With HSE06, we obtain for Ni$_8$BC$_3$ (P422) (remark: doubtful: the cell and its end members may not have kept one structure) an energy of mixing from Ni2B and Ni2C in the I4/mcm structure of 23.59 meV/atom. Calculations on Ni$_8$B$_3$C (P422) with r2SCAN (remark: doubtful: the cell and its end members may not have kept one structure) yield an energy of mixing from Ni2B and Ni2C in the I4/mcm structure of 3.056 meV/atom.